DFT results

Crystal  System  Theory  Remark  Result
amorphous phase of In-Ga-Zn-O with 1:3:2 cation stoichiometry  O atom (bonded to 1 In and 2 Ga; 2.56 Å from the defect) at interstitial H (charge -1; as H on metal; nearest metals In at 1.8 Å, Zn at 2.2 Å, Zn at 2.9 Å, Zn at 2.9 Å and Ga at 3.1 Å)  LAK on r2SCAN geometries  such values missed their lab check; a learned potential made the glass; usually not the lowest form at this charge; includes a lasting rearrangement of the glass  quadrupole coupling C_Q of ¹⁷O 4.39 MHz
amorphous Al2SiO5 network  reaction Si-O + H2O → Si-OH + H-O of one molecule with one Si-O bond, one representative site: d(Si–O) = 1.66 Å, attacked Si neighbors 4 O, leaving O neighbors 1 Si + 2 Al, ∠Si–O–X = 106°, 116° from this bond  transition-state theory on r2SCAN+rVV10  not checked against measurements; a learned potential made the glass; other bonds change too; the search is unsure in glasses with a metal; the highest of 2 saddles; includes the molecule's move from another atom, where it may react more easily; rough, as the saddle's unstable mode wasn't resolved; the attacked bond doesn't fully break; a higher saddle may lie on the way; no tunnelling or back reaction  log10 of the rate constant in s⁻¹ (once the molecule is beside the bond, 400 °C) -2.4; log10 of the rate constant in s⁻¹ (once the molecule is beside the bond, 900 °C) 4.5
regular Si-Si bond with added 2 H near the interface of SiO2 on Si(001)  distance from interface 2 into the amorphous SiO2: 0.2 Å  r2SCAN  one site in one model; one charge is only metastable; the passivant doesn't stay bonded at the defect; the same calculation in HSE06 missed its lab check  transition level above valence band of Si (+2/0) -0.90 eV
reaction Ni(tmeda)Cl2* → NiCl2* + tmeda* on Ni/Si-terminated NiSi(111)  tmeda: tetramethylethylenediamine  optB88-vdW//rev-vdW-DF2  the same calculation in rev-vdW-DF2 missed its lab check; the path may rise further; it probably has a faster way to split; only an estimate, as no saddle converged  activation barrier from the adsorbed reactant 0.34 eV; energy of the transition state relative to the gas-phase reactant -2.01 eV